DFT results

amorphous SiOₓ with x = 1.75 (modelled as Si40O70), reaction Si-O + H2 → Si-H + H-O of one molecule with one Si-O bond, at one 1.61 Å bond picked as typical, with the attacked Si bonded to 4 O, and the leaving O to 2 Si at an angle of 123° to the bond; rev-vdW-DF2 on r2SCAN+rVV10 geometries (remark: barely checked against measurements; the glass is a bond-switching model; probably about 0.2 eV too low, to judge by coupled cluster on molecules; the highest of 2 saddles); saddle-point energy (isolated molecule + pristine glass taken as zero) 2.63 eV; E_act with respect to the molecule's most favorable state next to the bond 2.73 eV